Simulation summary

compound & space group & method & volume [Å3/atom] \\
\hline
FePd3Ni4 & Immm & PET-OMat-S (machine-learned potential) & 12.7 \\
MoTa & Fd$\bar{3}$m, #227 & DFT (r2SCAN) & 16.7 \\